First-principles data

rev-vdW-DF2 predicts that GeBiSb3Te7 (P3m1) (-1.6% uniaxial strain along [1-100]) has a calculated band gap of 0.15 eV.
SevenNet-0 (machine-learned potential) gives IrNi3CuAl5 (No. 99) a shear modulus (Hill average) of 27.68 GPa, a Young's modulus (Hill average) of 78.47 GPa, an elastic constant C11 of 177.9 GPa, an elastic constant C12 of 149.9 GPa, an elastic constant C13 of 145.5 GPa and an elastic constant C33 of 186.6 GPa.